r²SCAN gives indium at the (101̄2)[12̄10] symmetric tilt grain boundary in hcp ruthenium (substituting on the most open Ru site, one solute atom per 0.69 nm²) (remark: this method missed its lab check) a solute segregation energy, referenced to a substitutional site in bulk Ru (negative values favour segregation) of -0.68 eV.
r²SCAN predicts that Ti at the coincidence interface of Ru(0001) with O-terminated α-quartz SiO2(0001) (substituting on the most compressed Ru site, one solute atom per 0.82 nm², matched at 13:4 surface cells, rotated by 13.9°, SiO2 strained by -0.9% and -0.9%) (remark: not checked against measurements; an idealized interface, with no sites tried inside the SiO2; a lower, rearranged form isn't counted) has a solute segregation energy, referenced to a substitutional site in bulk Ru (negative values favour segregation) of -1.94 eV.